Simulation summary

1. As in Si(001) at −3.5% strain under H at Δμ = −0.1 eV: VASP (PBE) surface formation energy 0.318 J/m2, chemical potential Δμ at clearing -0.909 eV, average surface stress 0.962 N/m, distance from a phase boundary 0.034 eV, energy of segregation -0.726 eV